First-principles data

melt-quenched amorphous Si0.4N0.4O0.2, F_N, average over sites, Fermi level at the valence band maximum, referenced to the F2 and N2 molecules by HSE06 (remark: this method failed its lab check in oxides; a learned potential made the glass; a lower structure may be missing; the carrier often lies away from the defect) -> formation energy of the defect with charge 0 -0.48 eV
melt-quenched amorphous Zr0.3333O0.6667, Pt_i, site-averaged, E_F at VBM, μ_Pt from fcc Pt by r²SCAN (remark: the same calculation in HSE06 failed its lab check; a learned potential made the glass) -> formation energy of the defect with charge +3 -2.06 eV, formation energy of the defect with charge +2 -1.64 eV, formation energy of the defect with charge +1 0.76 eV, formation energy of the defect with charge 0 2.35 eV, formation energy of the defect with charge -1 5.99 eV
melt-quenched amorphous Ti0.3333O0.6667, Pt_i, site-averaged, E_F at VBM, μ_Pt from fcc Pt by r²SCAN (remark: the same calculation in HSE06 failed its lab check; a learned potential made the glass) -> formation energy of the defect with charge +4 -3.61 eV, formation energy of the defect with charge +3 -2.73 eV, formation energy of the defect with charge +2 -1.86 eV, formation energy of the defect with charge +1 0.73 eV, formation energy of the defect with charge 0 2.52 eV, formation energy of the defect with charge -1 5.44 eV
melt-quenched amorphous Hf0.1818Si0.1818N0.1818O0.4545, Ru_Hf, average over sites, Fermi level at the valence band maximum, relative to Ru and Hf metals, both hcp by r²SCAN (remark: the same calculation in HSE06 failed its lab check in oxides; a learned potential made the glass) -> formation energy of the defect with charge +1 7.53 eV, formation energy of the defect with charge 0 7.87 eV, formation energy of the defect with charge -1 9.28 eV, formation energy of the defect with charge -2 11.69 eV
melt-quenched amorphous N0.5714Si0.4286, V_N, mean across sites, Fermi energy at the valence band edge, with molecular N2 as the reference state by HSE06 (remark: this method failed its lab check in oxides; a learned potential made the glass; a lower structure may be missing) -> formation energy of the defect with charge +1 0.67 eV, formation energy of the defect with charge 0 3.08 eV, formation energy of the defect with charge -1 5.66 eV
melt-quenched amorphous In0.1429Ga0.1429Zn0.1429O0.5714, Cu_Ga, E_F = E_VBM, μ_Cu = E(fcc Cu), μ_Ga = E(α-Ga), energies per atom, average over sites by r²SCAN (remark: the same calculation in HSE06 failed its lab check; a learned potential made the glass) -> formation energy of the defect with charge 0 4.16 eV, formation energy of the defect with charge -1 4.95 eV, formation energy of the defect with charge -2 7.25 eV
melt-quenched amorphous W0.25O0.75, H_i, mean across sites, Fermi energy at the valence band edge, with molecular H2 as the reference state by r²SCAN (remark: the same calculation in HSE06 failed its lab check; a learned potential made the glass) -> formation energy of the defect with charge +1 -3.01 eV, formation energy of the defect with charge 0 -0.40 eV, formation energy of the defect with charge -1 2.29 eV